First-principles data

Task: estimate the ωB97M-V/SMD//B3LYP-D4 with no outer waters result for [Au(OH)2]- in aqueous media (linear, singlet).
Answer: Wiberg bond index (WBI) between Au and the hydroxo ligand 0.41

Task: estimate the r2SCAN with HSE06 band edges result for Pt at a substitutional site (PtSi) in Si (remark: a charge may not be stable).
Answer: most positive stable charge state 2 e

Task: estimate the DFT-r2SCAN result for the peroxide state of self-trapped holes (charge +2) in amorphous In-Ga oxide with cation ratio In:Ga = 2:1 (on atoms within a few Å of an O site at the top of the valence band, originally bonded to Ga at 1.88 Å, In at 2.09 Å, In at 2.55 Å) (remark: a learned potential made the glass; not checked against measurements, and a related check on crystals missed; one site in one model).
Answer: E_CBM - E(0/2+) 1.04 eV and E(0/2+) - E_VBM 0.32 eV

Q: What does PBE0-D3(BJ)//ωB97X-D3(BJ) give for the gas-phase dissociation GeMe3(StBu) → GeMe2(StBu) + CH3 (remark: not checked against measurements)?
A: The D_0 is 3.18 eV.

Q: What does rev-vdW-DF2 give for *SiF → *F + *Si on TiSi2(111) (C54 phase, Si-terminated) (remark: not checked against measurements; the surface itself rearranges)?
A: The reaction energy with each species adsorbed separately is 0.11 eV.

Q: What does r2SCAN+rVV10 give for a Si dangling bond backed by two C and one N near the nitrided SiO2/4H-SiC(11-20) interface (0.6 Å into the 4H-SiC from interface 2, total charge 0, reaction: Si• + HF → Si-F + H) (remark: one path at one site in one model; not checked against measurements)?
A: The initial-state energy relative to the isolated neutral dangling bond and gas-phase HF is 0.08 eV, the energy at the top of the minimum-energy path relative to the unreacted neutral dangling bond and isolated HF is 0.80 eV, the final-state energy relative to the isolated neutral dangling bond and gas-phase HF is -0.84 eV and the E(separated products) − E(separated reactants) is -0.74 eV.

Task: estimate the ωB97M-V//ωB97X-D3(BJ) result for gaseous ZnMe(tBu) (name: (tert-butyl)(methyl)zinc) (remark: not checked against measurements).
Answer: IE_ad 7.75 eV

Task: estimate the r2SCAN+rVV10 result for the reaction Ru(EtCp)2 → C14H17Ru* + H* (by C-H scission; Ru(EtCp)2 = bis(ethylcyclopentadienyl)ruthenium) at a full inhibitor layer of benzotriazole (bound by benzotriazole → C6H4N3* + ½ H2; 4.7 per nm²), less one molecule per cell, on clean Cu(111) (1.48 nm² cell) (remark: the inhibitors move aside, over an unknown barrier).
Answer: net Bader charge of the reacting Cu atom at the TS 0.19 e, net Bader charge of the reacting C atom at the TS -0.16 e and net Bader charge of the reacting H atom at the TS -0.12 e

Task: estimate the r2SCAN + a Boltzmann size-effect model result for GeNi2Sr (space group P63/mmc) ((0001) top surface, current in that plane and perpendicular to [11-20], single crystal with fully diffuse surfaces) (remark: not checked against measurements; its bulk resistivity comes from a calculation that missed its lab check).
Answer: 295 K resistivity of a square nanowire, 5 nm × 5 nm cross-section 16.9 μΩ-cm, 295 K resistivity of a square nanowire, 10 nm × 10 nm cross-section 12.5 μΩ-cm and 295 K resistivity of a square nanowire, 20 nm × 20 nm cross-section 10.1 μΩ-cm

Task: estimate the DFT-r2SCAN result for 3C-SiC (F-43m) with P on 0.926% of the C sites (4.5×10²⁰ cm⁻³) (periodic array of neutral dopants, at the undoped r2SCAN lattice, no spin-orbit coupling) (remark: the same calculation in HSE06 missed its lab check).
Answer: EF − EV 1.981 eV, optical effective mass of the conduction electrons 0.327 m₀ and bare free-carrier plasmon energy 1.38 eV

Task: estimate the HSE06 on r2SCAN geometries result for an O atom (bonded to 3 In and 1 Zn; 2.90 Å from the defect) at interstitial H (charge -1; as a hydroxyl; nearest metals Zn at 2.4 Å, Zn at 2.4 Å, Zn at 2.6 Å, In at 2.6 Å and In at 2.7 Å) in amorphous In-Ga-Zn oxide (In:Ga:Zn = 3:1:2) (remark: such values missed their lab check; a learned potential made the glass; it may ionize in a larger cell; metals trap two of the electrons, and in HSE06 such forms are almost never as stable as charge +1).
Answer: oxygen-17 quadrupolar coupling C_Q -0.97 MHz

Task: estimate the r2SCAN+rVV10 result for the reaction C=C + H2O → C(OH)-CH of one molecule with one C=C bond in a-C:H with 36 at.% H (modeled as C96H54) (at one 1.37 Å bond picked for a low product, with the attacked C bonded to 1 H and 2 C, and the double bond's other C to 3 C at angles of 108° and 127° to the bond) (remark: barely checked against measurements; the glass is a bond-switching model; probably about 0.2 eV too low, to judge by coupled cluster on molecules).
Answer: reaction barrier measured from the free molecule and the empty glass 2.30 eV and ΔE‡ relative to the molecule's lowest minimum beside the bond 2.70 eV